SiO2(101) (α-cristobalite, 4.9 single silanols/nm²), band of the antisymmetric C-H stretch of CH3 bonded to N (2 modes per cell) at the reacting site after the step O-HfCl3* + Me2NNH2 → O-HfCl2(NHNMe2)* + HCl (earlier: HfCl4 binds at O-H and loses Cl as HCl), supercell cross-section 1.6 nm² / PBEsol (remark: not checked against measurements; the product may have lower forms; rough, from few k-points) / infrared intensity (per cell, summed over both in-plane directions): 3.0 km/mol